Simulation summary

With PBEsol, we obtain for Ti3Rh4Pd [P4/mmm] (remark: doubtful: the average over energy may be far from the value at the Fermi level itself, and can even change the other way) a density of electronic states g(E) within roughly 0.4 eV on either side of the Fermi level of 0.650 states/eV per atom.
With PBEsol, we obtain for a Fe-for-Cu substitution in CuTi5Sb2 [C2/c] (1 in 4) a density of electronic states g(E) within roughly 0.4 eV on either side of the Fermi level of 1.170 states/eV per atom.
Calculations on a Zn-for-Ge substitution (5-fold site) in AlCu4Y2Ge3 [C222] (1 in 9) with HSE06 yield a density of electronic states g(E) within roughly 0.4 eV on either side of the Fermi level of 0.265 states/eV per atom.
With PBEsol, we obtain for a neutral Ba vacancy (next to 3 I, 1 Pd and 2 Se) in Ba4PdSeI2 [P2/m] (32-atom cell) a density of electronic states g(E) within roughly 0.4 eV on either side of the Fermi level of 0.650 states/eV per atom.
With r2SCAN, we obtain for a neutral Co vacancy defect in NiCo2Fe5 [I4/mmm] (32-atom cell) a density of electronic states g(E) within roughly 0.4 eV on either side of the Fermi level of 0.589 states/eV per atom, a spin polarization around the Fermi energy of -53.44 %, a total magnetic moment per cell of 72.6 Bohr magnetons and a largest local spin magnetic moment μ_spin of 2.995 Bohr magnetons.
Calculations on neutral Ti on the Si site (site 1 of 2) in Nb8Ti2Ge3Si3 [P1] (32-atom cell) with optB88-vdW yield a density of electronic states g(E) within roughly 0.4 eV on either side of the Fermi level of 0.703 states/eV per atom.
With LDA, we obtain for Co3SiGe3 [Cm] a density of electronic states g(E) within roughly 0.4 eV on either side of the Fermi level of 0.824 states/eV per atom.
With HISS+SOC, we obtain for MoTi3Si4 [Cmc21] a density of electronic states g(E) within roughly 0.4 eV on either side of the Fermi level of 0.426 states/eV per atom.
With OFR2, we obtain for a Mn-for-Ru substitution in Rh2RuZr3 [P4/mmm] (1 in 4) a density of electronic states g(E) within roughly 0.4 eV on either side of the Fermi level of 0.771 states/eV per atom.
With LAK, we obtain for neutral Ga on the Mg site in GaPd2Mg [Fm-3m] (32-atom cell) a density of electronic states g(E) within roughly 0.4 eV on either side of the Fermi level of 0.361 states/eV per atom.
Calculations on 4Hb-TaS2 [P63/mmc] with HSE06+D3(BJ) yield a density of electronic states g(E) within roughly 0.4 eV on either side of the Fermi level of 0.405 states/eV per atom.
Calculations on a Co-for-Cu substitution (6-fold site) in Cu4CaP2 [R-3m] (1 in 16) with LDA yield a density of electronic states g(E) within roughly 0.4 eV on either side of the Fermi level of 0.312 states/eV per atom.
With r2SCAN, we obtain for an In-for-Ga substitution in GaRu3Ti2 [P-3m1] (1 in 6) a density of electronic states g(E) within roughly 0.4 eV on either side of the Fermi level of 0.548 states/eV per atom.
Calculations on Sn2CuRhBa [F222] with r2SCAN yield a density of electronic states g(E) within roughly 0.4 eV on either side of the Fermi level of 0.645 states/eV per atom.
With BEEF-vdW, we obtain for Ni2CoY3 [P4/mmm] a density of electronic states g(E) within roughly 0.4 eV on either side of the Fermi level of 0.643 states/eV per atom, a spin polarization around the Fermi energy of -0.64 % and a largest local spin magnetic moment μ_spin of 0.738 Bohr magnetons.
With rev-vdW-DF2, we obtain for a neutral W vacancy (next to 3 S and 3 Se) in TaW3S3Se5 [P3m1] (36-atom cell) a density of electronic states g(E) within roughly 0.4 eV on either side of the Fermi level of 0.409 states/eV per atom.